Computed values

| Formula | System | Method | Remark | Lattice parameter a [angstrom] | Cell length b [angstrom] | Unit-cell edge c [angstrom] |
|---|---|---|---|---|---|---|
| polar orthorhombic ZrO2 (space group Pca2_1) with 3.12% of the cations replaced by Al and 1.56% of the anions replaced by F | stress-free, one quasi-random Zr31AlO63F cell | HSE06 | not checked against measurements | 5.276 | 5.045 | 5.080 |